{"formula": "isolated system of one neutral magnesium atom and one neutral silicon atom", "case": "lowest electronic state located, positive if the negative end points away from Si", "xc": "scalar-relativistic r²SCAN", "dipole moment (2.4 Å apart) [D]": -3.27}
{"formula": "gaseous IrF2", "xc": "PBE0-D3(BJ)", "dipole moment [D]": 0.00, "HOMO energy [eV]": -7.79, "computed HOMO-LUMO gap [eV]": 2.87, "zero-point energy [kJ/mol]": 10.4, "standard entropy at 298 K [J/(mol K)]": 275, "harmonic wavenumber of the strongest infrared band [cm-1]": 700}
{"formula": "gaseous GeCl3(Me-amd)", "case": "Me-amd: N,N'-dimethylacetamidinato", "xc": "PBE0-D3(BJ)", "dipole moment [D]": 7.22, "HOMO energy [eV]": -7.09, "computed HOMO-LUMO gap [eV]": 5.84, "zero-point energy [kJ/mol]": 357.9, "standard entropy at 298 K [J/(mol K)]": 503, "harmonic wavenumber of the strongest infrared band [cm-1]": 1539}
{"formula": "gaseous Zn(NEtMe)2", "xc": "PBE0-D3(BJ)", "dipole moment [D]": 0.23, "HOMO energy [eV]": -5.64, "computed HOMO-LUMO gap [eV]": 5.38, "zero-point energy [kJ/mol]": 575.3, "standard entropy at 298 K [J/(mol K)]": 479, "harmonic wavenumber of the strongest infrared band [cm-1]": 2951}